Calculated properties

Crystal & Symmetry & Case & Theory & Result \\
\hline
MgCd4Se5 & R3m & -1.2% biaxial strain in the (0001) plane & HSE06 & V/N 28.1 Å^3/atom \\
tin iron germanide SnFe$_{3}$Ge$_{2}$ & P6/mmm & [11$\bar{2}$0] axis strained uniaxially by -1.5% & HSE06 & computed E$_{gap}$ 0.00 eV \\
ordered SnS$_{0.25}$Se$_{0.25}$Te$_{0.5}$ & #166 & at 1.5 GPa & PBEsol & lowest optical phonon frequency at Γ (imaginary shown as negative) 44.64 cm-1 \\
Pd-Ni-Sn compound PdNiSn$_{2}$ & P4/mmm & - & vdW-DF-cx & DOS within ~0.2 eV of E$_{F}$ 0.517 states/eV per atom; mean Fermi velocity ⟨v$_{F}$⟩ 6.281 10⁵ m/s \\